Simulation summary

According to ωB97X-D3(BJ), gaseous MoCp2H2⁻ (doublet, anion of: bis(cyclopentadienyl)dihydridomolybdenum) (remark: the ion is at best metastable) has a highest Hirshfeld spin population on one cyclopentadienyl ligand of 0.23 and a Hirshfeld spin population on each lone H on the central Mo of 0.01.
At the ωB97X-D3(BJ) level, gaseous HfCp2Br2⁺ (doublet, cation of: dibromobis(cyclopentadienyl)hafnium) shows a highest Hirshfeld spin population on one cyclopentadienyl ligand of 0.49 and a Hirshfeld spin population on each Br atom of 0.07.